Computed values

TiSiC2 in P3m1, no. 156; DFT-PBEsol; calculated bandgap energy 1.10 eV